Calculated properties

## copper cobalt tin selenide Cu₂CoSnSe₄ (#121)
PBEsol results
largest on-site spin moment: 1.787 μB

## rubidium lithium iodide Rb₃LiI₈ (#8)
HSE06 results
remark: doubtful: it includes the strain energy of another functional's geometry
formation energy: -1.10 eV atom⁻¹

## In2AlSb3 (Cm)
PBEsol results
length of lattice vector a: 6.431 Å
b-axis lattice constant: 5.749 Å
c-axis lattice parameter: 8.485 Å
mass density: 6.762 g/cc
average nearest-neighbor distance ⟨d_NN⟩: 2.892 Å
interaxial angle β in the conventional cell: 103.1 deg

## Li-Ti-Pt-Al compound LiTiPtAl (#216)
r2SCAN results
mass density: 8.064 g/cc
average nearest-neighbor distance ⟨d_NN⟩: 2.646 Å
length of lattice vector a: 6.110 Å
⟨d⟩ from the Al site to its 8 NNs: 2.646 Å

## YLu3Sb2Te2 (Cm)
optB88-vdW results
average DOS within approximately ±0.4 eV of the Fermi level: 0.405 states/eV per atom

## cesium potassium mercury telluride CsKHgTe (#216)
DSH results
computed direct band gap: 2.959 eV

## CsKRb₂Li₄Te₄ (#107), ε_biax = -1.5% in the (001) plane
PBEsol+D3(BJ) results
computed band gap E_g: 2.17 eV

## IrAl (P4/mmm)
LDA results
average DOS within approximately ±0.4 eV of the Fermi level: 0.351 states/eV per atom

## MgAg₂GeSe₄ (#121)
PBEsol results
formation energy: -0.41 eV atom⁻¹

## Mg-Cd-Pt-In compound MgCdPt₂In₂ (#115), ε_biax = +2% in the (001) plane
PET-OMAD-S (machine-learned potential) results
lowest optical-branch frequency at the BZ center (negative for an imaginary mode): 64.89 cm-1

## niobium rhodium antimonide NbRhSb (#216)
PBEsol results
average volume per atom: 19.3 Å³ per atom

## P₃Cl (#36)
SevenNet-l3i5+D3(BJ) (machine-learned potential) results
remark: doubtful: it relaxed to a cell whose proportions differ from the given one's by over 8%
average volume per atom: 19.2 Å³ per atom